Computed values

Calculations on 2H-MoS2 (P63/mmc) with Ta on 2% of the Mo sites (3.7×10²⁰ cm⁻³) (bulk layered crystal, periodic array of neutral dopants, at the undoped r2SCAN+rVV10 lattice, no spin-orbit coupling) with LAK on r2SCAN+rVV10 geometries (remark: not checked against measurements) yield a dopant scattering strength for holes 0.31 eV from the band edge at scattering vector 0.46 Å⁻¹, as rms matrix element times cell volume of 110 eV Å³.
Calculations on InP (F-43m) with Be on 6.25% of the In sites (1.2×10²¹ cm⁻³) (periodic array of neutral dopants, at the undoped r2SCAN+rVV10 lattice, no spin-orbit coupling) with DFT (r2SCAN) (remark: not checked against measurements) yield a dopant scattering strength for holes 0.25 eV from the band edge at scattering vector 0.76 Å⁻¹, as rms matrix element times cell volume of 4 eV Å³.
With HSE06 on r2SCAN geometries, we obtain for Si<sub>3</sub>Ge in the P-4m2 structure with 3.12% substitution of Ge by Al (3.8×10²⁰ cm⁻³) (ordered alloy, periodic array of neutral dopants, at the undoped r2SCAN lattice, no spin-orbit coupling) (remark: not checked against measurements) a dopant scattering strength for holes 0.25 eV from the band edge at scattering vector 0.49 Å⁻¹, as rms matrix element times cell volume of 23 eV Å³.
With LAK on r2SCAN geometries, we obtain for GaN (P63mc) with Be on 2.78% of the Ga sites (1.2×10²¹ cm⁻³) (periodic array of neutral dopants, at the undoped r2SCAN lattice, no spin-orbit coupling) (remark: not checked against measurements) a dopant scattering strength for holes 0.17 eV from the band edge at scattering vector 0.61 Å⁻¹, as rms matrix element times cell volume of 25 eV Å³.
Calculations on Ge (Fd-3m) with In on 3.12% of the Ge sites (1.4×10²¹ cm⁻³) (periodic array of neutral dopants, at the undoped r2SCAN lattice, no spin-orbit coupling, conduction band edge taken at L) with TASK on r2SCAN geometries (remark: not checked against measurements) yield a dopant scattering strength for holes 0.40 eV from the band edge at scattering vector 0.78 Å⁻¹, as rms matrix element times cell volume of 130 eV Å³.
With TASK on r2SCAN geometries, we obtain for Ge (Fd-3m) with In on 0.463% of the Ge sites (2.0×10²⁰ cm⁻³) (periodic array of neutral dopants, at the undoped r2SCAN lattice, no spin-orbit coupling, conduction band edge taken at L) (remark: not checked against measurements) a dopant scattering strength for holes 0.16 eV from the band edge at scattering vector 0.37 Å⁻¹, as rms matrix element times cell volume of 130 eV Å³.
With r2SCAN on r2SCAN+rVV10 geometries, we obtain for 2H-WS2 (P63/mmc) with Ta on 2% of the W sites (3.7×10²⁰ cm⁻³) (bulk layered crystal, periodic array of neutral dopants, at the undoped r2SCAN+rVV10 lattice, no spin-orbit coupling) (remark: not checked against measurements) a dopant scattering strength for holes 0.34 eV from the band edge at scattering vector 0.46 Å⁻¹, as rms matrix element times cell volume of 120 eV Å³.
With DFT (r2SCAN), we obtain for Ge (Fd-3m) with In on 0.781% of the Ge sites (3.4×10²⁰ cm⁻³) (periodic array of neutral dopants, at the undoped r2SCAN lattice, no spin-orbit coupling, conduction band edge taken at L) (remark: not checked against measurements) a dopant scattering strength for holes 0.28 eV from the band edge at scattering vector 0.48 Å⁻¹, as rms matrix element times cell volume of 81 eV Å³.
Calculations on heavily doped InP (F-43m) with 3.12% substitution of P by C ([C] = 6.1×10²⁰ cm⁻³) (periodic array of neutral dopants, at the undoped r2SCAN+rVV10 lattice, no spin-orbit coupling) with LAK on r2SCAN geometries (remark: not checked against measurements) yield a dopant scattering strength for holes 0.23 eV from the band edge at scattering vector 0.53 Å⁻¹, as rms matrix element times cell volume of 33 eV Å³.
Calculations on InP (F-43m) with Cd on 3.12% of the In sites (6.1×10²⁰ cm⁻³) (periodic array of neutral dopants, at the undoped r2SCAN+rVV10 lattice, no spin-orbit coupling) with LAK on r2SCAN geometries (remark: not checked against measurements) yield a dopant scattering strength for holes 0.23 eV from the band edge at scattering vector 0.53 Å⁻¹, as rms matrix element times cell volume of 58 eV Å³.
With DFT (r2SCAN), we obtain for heavily doped InAs (F-43m) with 3.12% substitution of In by Cd ([Cd] = 5.6×10²⁰ cm⁻³) (periodic array of neutral dopants, at the undoped r2SCAN+rVV10 lattice, no spin-orbit coupling) (remark: not checked against measurements) a dopant scattering strength for holes 0.24 eV from the band edge at scattering vector 0.52 Å⁻¹, as rms matrix element times cell volume of 49 eV Å³.
Calculations on 2H-WS2 (P63/mmc) with Ta on 3.12% of the W sites (5.7×10²⁰ cm⁻³) (bulk layered crystal, periodic array of neutral dopants, at the undoped r2SCAN+rVV10 lattice, no spin-orbit coupling) with LAK on r2SCAN+rVV10 geometries (remark: not checked against measurements) yield a dopant scattering strength for holes 0.52 eV from the band edge at scattering vector 0.57 Å⁻¹, as rms matrix element times cell volume of 97 eV Å³.
Calculations on heavily doped SiGe (F-43m) with 1.56% substitution of Ge by Al ([Al] = 3.7×10²⁰ cm⁻³) (ordered alloy, periodic array of neutral dopants, at the undoped r2SCAN lattice, no spin-orbit coupling) with LAK on r2SCAN geometries (remark: not checked against measurements) yield a dopant scattering strength for holes 0.26 eV from the band edge at scattering vector 0.49 Å⁻¹, as rms matrix element times cell volume of 47 eV Å³.
Calculations on heavily doped SiGe (F-43m) with 3.7% substitution of Ge by Al ([Al] = 8.7×10²⁰ cm⁻³) (ordered alloy, periodic array of neutral dopants, at the undoped r2SCAN lattice, no spin-orbit coupling) with HSE06 on r2SCAN geometries (remark: not checked against measurements) yield a dopant scattering strength for holes 0.43 eV from the band edge at scattering vector 0.65 Å⁻¹, as rms matrix element times cell volume of 42 eV Å³.
Calculations on heavily doped InP (F-43m) with 3.12% substitution of In by Mg ([Mg] = 6.1×10²⁰ cm⁻³) (periodic array of neutral dopants, at the undoped r2SCAN+rVV10 lattice, no spin-orbit coupling) with LAK on r2SCAN geometries (remark: not checked against measurements) yield a dopant scattering strength for holes 0.23 eV from the band edge at scattering vector 0.53 Å⁻¹, as rms matrix element times cell volume of 19 eV Å³.
Calculations on 2H-MoTe<sub>2</sub> (P63/mmc) substitutionally doped with niobium to 4.1×10²⁰ cm⁻³ (3.12% of the molybdenum sites) (bulk layered crystal, periodic array of neutral dopants, at the undoped r2SCAN+rVV10 lattice, no spin-orbit coupling) with TASK on r2SCAN+rVV10 geometries (remark: not checked against measurements) yield a dopant scattering strength for holes 0.13 eV from the band edge at scattering vector 0.89 Å⁻¹, as rms matrix element times cell volume of 40 eV Å³.
Calculations on the 3C polytype of SiC (F-43m) with aluminum substituting for 3.12% of the silicon at a dopant density of 1.5×10²¹ cm⁻³ (periodic array of neutral dopants, at the undoped r2SCAN lattice, no spin-orbit coupling) with HSE06 on r2SCAN geometries (remark: not checked against measurements) yield a dopant scattering strength for holes 0.16 eV from the band edge at scattering vector 0.72 Å⁻¹, as rms matrix element times cell volume of 33 eV Å³.
Calculations on InAs (F-43m) at 6.25% Zn occupancy of the In site (1.1×10²¹ Zn atoms per cm³) (periodic array of neutral dopants, at the undoped r2SCAN+rVV10 lattice, no spin-orbit coupling) with DFT (r2SCAN) (remark: not checked against measurements) yield a dopant scattering strength for holes 0.26 eV from the band edge at scattering vector 0.73 Å⁻¹, as rms matrix element times cell volume of 36 eV Å³.
With LAK on r2SCAN geometries, we obtain for 3C-SiC (F-43m) with B on 3.12% of the Si sites (1.5×10²¹ cm⁻³) (periodic array of neutral dopants, at the undoped r2SCAN lattice, no spin-orbit coupling) (remark: not checked against measurements) a dopant scattering strength for holes 0.16 eV from the band edge at scattering vector 0.72 Å⁻¹, as rms matrix element times cell volume of 25 eV Å³.
With LAK on r2SCAN geometries, we obtain for heavily doped SiGe (F-43m) with 3.12% substitution of Si by B ([B] = 7.3×10²⁰ cm⁻³) (ordered alloy, periodic array of neutral dopants, at the undoped r2SCAN lattice, no spin-orbit coupling) (remark: not checked against measurements) a dopant scattering strength for holes 0.34 eV from the band edge at scattering vector 0.57 Å⁻¹, as rms matrix element times cell volume of 30 eV Å³.
Calculations on Si:In (Fd-3m, 3.12 at.% substitutional, N_In = 1.5×10²¹ cm⁻³) (periodic array of neutral dopants, at the undoped r2SCAN lattice, no spin-orbit coupling) with DFT (r2SCAN) (remark: not checked against measurements) yield a dopant scattering strength for holes 0.32 eV from the band edge at scattering vector 0.82 Å⁻¹, as rms matrix element times cell volume of 150 eV Å³.
Calculations on Ta-doped 2H-WS<sub>2</sub> (P63/mmc, 12.5% of W sites substituted, 2.3×10²¹ cm⁻³) (bulk layered crystal, periodic array of neutral dopants, at the undoped r2SCAN+rVV10 lattice, no spin-orbit coupling) with TASK on r2SCAN+rVV10 geometries (remark: not checked against measurements) yield a dopant scattering strength for holes 0.96 eV from the band edge at scattering vector 1.14 Å⁻¹, as rms matrix element times cell volume of 84 eV Å³.
Calculations on InAs (F-43m) at 6.25% C occupancy of the As site (1.1×10²¹ C atoms per cm³) (periodic array of neutral dopants, at the undoped r2SCAN+rVV10 lattice, no spin-orbit coupling) with LAK on r2SCAN geometries (remark: not checked against measurements) yield a dopant scattering strength for holes 0.26 eV from the band edge at scattering vector 0.73 Å⁻¹, as rms matrix element times cell volume of 19 eV Å³.
Calculations on SiGe (F-43m) at 6.25% Al occupancy of the Si site (1.5×10²¹ Al atoms per cm³) (ordered alloy, periodic array of neutral dopants, at the undoped r2SCAN lattice, no spin-orbit coupling) with HSE06 on r2SCAN geometries (remark: not checked against measurements) yield a dopant scattering strength for holes 0.36 eV from the band edge at scattering vector 0.80 Å⁻¹, as rms matrix element times cell volume of 88 eV Å³.